First-principles data

crystal  space group  theory  density of states within about 0.4 eV of the Fermi level [states/eV per atom]
AgPtIr₂Mo₄  Pmm2  rSCAN  0.579